α-Al₂O₃ (R3̄c), point defect Ni_Al, charge -2, spin 1/2, about C1 symmetry, nucleus: O with 3 Al at 1.78 to 1.86 Å and 1 Ni at 1.98 Å, 1.98 Å from the atom with the most spin; r2SCAN on HSE06 geometries; nuclear quadrupole coupling constant of ¹⁷O 2.01 MHz; net unpaired spin inside the atomic Voronoi polyhedron 0.008 electrons